Simulation summary

According to r2SCAN+rVV10, an F atom (in F4W; bonded to W, and to Si of the surface) of reacted WF6 (split into F4W (on N and Si) and 2 × F (on Si)) on pristine β-Si3N4(0001) (0.67 nm⁻² coverage) (remark: the surface is metastable, as it has a lower form; other products may be lower) has a bond length F-W of 2.10 Å, a bond length F-Si (to the surface) of 1.70 Å and a height above the adsorbate-free surface's top heavy atom of 1.1 Å.